Simulation summary

| formula | space group | theory | remark | result |
|---|---|---|---|---|
| vacancy-ordered double perovskite Cs2PtBr6 | Fm-3m | r2SCAN+rVV10 | - | energy required to release solid Br 0.72 eV atom⁻¹; weight loss as bromine in the first decomposition step 34.0 % |
| Sc₂LuTe₂Br₅ | P-1, no. 2 | r2SCAN+D4 | the crystal is unstable | energy required to release solid Br 1.32 eV atom⁻¹ |